Calculated properties

Sc2Sr3O6 [I4/mmm] | r2SCAN | static permittivity: 24.8